DFT results

Crystal & Space group & Case & Method & Substitution energy [eV] \\
\hline
CdZn5Se3Te3 & Cm & Li replacing Zn (site 3 of 5), 1 out of 15 & r²SCAN & -0.2 \\